## Pr3Sc2Ga3O12 garnet
DFT (r2SCAN) results
static dielectric constant κ: 13.9

## titanium monoarsenide (P63/mmc)
DFT (PBEsol) results
resistivity ρ at 300 K: 32.2 micro-ohm cm